Zn6TiO8 (space group Fm-3m), +1.5% uniaxial strain along [111] by r2SCAN meta-GGA => calculated electronic band gap 2.09 eV
Li2BeSiSe4 (space group I-4) by DFT (PBEsol) => single-crystal elastic constant C13 37.93 GPa, single-crystal elastic constant C33 53.26 GPa, single-crystal elastic constant C44 31.47 GPa, ν_VRH 0.303, longitudinal sound velocity vl (polycrystalline) 4.349 km/s, polycrystalline transverse sound velocity 2.314 km/s